RPBE//r²SCAN+rVV10 gives Cl/β-Si3N4(0001) (reconstructed, no other adsorbates, Cl coverage 5.3 nm⁻²) (simulation cell with a 1.50 nm² cross-section parallel to the surface) (remark: a rebuilt layer, which a real surface needn't reach) a ΔV_vac relative to the unmodified surface, referenced to the bulk-like potential in the slab interior of 0.47 eV.
HSE06//r²SCAN+rVV10 gives 4H-SiC(0001):H (1 ML H on the top Si layer) after substitution of 6.1 H nm⁻² by Cl (simulation cell with a 0.98 nm² cross-section parallel to the surface) (remark: on the hexagonally stacked one of this polytype's two terraces; r2SCAN+rVV10 missed its lab check on level shifts) a ΔV_vac relative to the unmodified surface, referenced to the bulk-like potential in the slab interior of 0.71 eV.
rev-vdW-DF2//r²SCAN+rVV10 gives a rearranged form of fluorinated α-Al2O3(1-102), with terminal F and bridging F, after replacing 3.3 O per nm² by 2 F each (simulation cell with a 1.22 nm² cross-section parallel to the surface) (remark: a rebuilt layer, which a real surface needn't reach) a ΔV_vac relative to the unmodified surface, referenced to the bulk-like potential in the slab interior of 0.46 eV.
r²SCAN+rVV10 gives GaAs (110) surface, bare before adsorption, with 3.0 × 10¹⁴ H atoms/cm² adsorbed (simulation cell with a 1.35 nm² cross-section parallel to the surface) (remark: this method missed its lab check on level shifts) a ΔV_vac relative to the unmodified surface, referenced to the bulk-like potential in the slab interior of -0.09 eV.
rev-vdW-DF2//r²SCAN+rVV10 gives α-cristobalite SiO2(101) (initially 4.9 F/nm²) after 1.8 (O → 2 F) exchanges per nm² (simulation cell with a 1.63 nm² cross-section parallel to the surface) a ΔV_vac relative to the unmodified surface, referenced to the bulk-like potential in the slab interior of 0.08 eV.
RPBE//r²SCAN+rVV10 predicts that a reconstruction of the clean β-phase Ga2O3 (010) face, after HBr adsorption (7.3 molecules nm⁻²) (simulation cell with a 1.37 nm² cross-section parallel to the surface) (remark: a rebuilt layer, which a real surface needn't reach) has a ΔV_vac relative to the unmodified surface, referenced to the bulk-like potential in the slab interior of 0.03 eV.
RPBE//r²SCAN+rVV10 gives GaN(10-10), with one NH2 on each top Ga and one H on each top N, after replacing 1.0 NH2 per nm² by Cl (0.99 nm² cell) a ΔV_vac relative to the unmodified surface, referenced to the bulk-like potential in the slab interior of 0.41 eV.
RPBE//r²SCAN+rVV10 gives the AlN(0001) surface precovered with 3/4 ML OH and 1/4 ML H2O atop Al, with 1.0 HCl per nm² then adsorbed (simulation cell with a 1.00 nm² cross-section parallel to the surface) (remark: a rebuilt layer, which a real surface needn't reach; the polar slab has an unscreened field; the starting surface has a lower form) a ΔV_vac relative to the unmodified surface, referenced to the bulk-like potential in the slab interior of 0.79 eV.
r²SCAN+rVV10 gives initially bare rutile GeO2(110), after adsorbing 0.9 HCl per nm² (1.07 nm² cell) (remark: sensitive to the slab's thickness) a ΔV_vac relative to the unmodified surface, referenced to the bulk-like potential in the slab interior of -0.12 eV.
HSE06//r²SCAN+rVV10 gives Br-substituted hydroxylated rutile SnO2(110) (4.7 terminal and 4.7 bridge-bonded OH per nm², 2.3 OH per nm² replaced by Br) (simulation cell with a 1.29 nm² cross-section parallel to the surface) (remark: sensitive to the slab's thickness) a ΔV_vac relative to the unmodified surface, referenced to the bulk-like potential in the slab interior of 0.47 eV.
RPBE//r²SCAN+rVV10 gives InP (110) surface, bare before adsorption, with 2.7 × 10¹⁴ N atoms/cm² adsorbed (simulation cell with a 1.47 nm² cross-section parallel to the surface) (remark: a rebuilt layer, which a real surface needn't reach; r2SCAN+rVV10 missed its lab check on level shifts) a ΔV_vac relative to the unmodified surface, referenced to the bulk-like potential in the slab interior of -0.29 eV.
HSE06//r²SCAN+rVV10 predicts that diamond(100)-(2×1), with one H on each dimer atom, after replacing 15.8 H per nm² by Br (1.01 nm² cell) (remark: a rebuilt layer, which a real surface needn't reach; r2SCAN+rVV10 missed its lab check on level shifts) has a ΔV_vac relative to the unmodified surface, referenced to the bulk-like potential in the slab interior of 2.21 eV.
RPBE//r²SCAN+rVV10 predicts that clean adatom/rest-atom reconstructed Si(111)-(2×2) after uptake of 7.8 HBr/nm² (simulation cell with a 1.53 nm² cross-section parallel to the surface) (remark: a rebuilt layer, which a real surface needn't reach; r2SCAN+rVV10 missed its lab check on level shifts) has a ΔV_vac relative to the unmodified surface, referenced to the bulk-like potential in the slab interior of 0.53 eV.
RPBE//r²SCAN+rVV10 predicts that initially bare tetragonal SrTiO3(001), TiO2-ended, after replacing 9.9 O per nm² by S (1.21 nm² cell) (remark: a rebuilt layer, which a real surface needn't reach) has a ΔV_vac relative to the unmodified surface, referenced to the bulk-like potential in the slab interior of 0.94 eV.